First-principles data

According to r²SCAN+rVV10, SbSI (Pnma, orthorhombic) has an electron effective mass along b of 0.25 mₑ, an electron effective mass me* along the a direction of 0.61 mₑ and an electron effective mass along the c axis of 2.2 mₑ.

At the r²SCAN+rVV10 level, Na2AgNdI6 (R3, rhombohedral) shows an effective mass of electrons in the (001) plane of 1.3 mₑ and an electron effective mass along the c axis of 6.5 mₑ.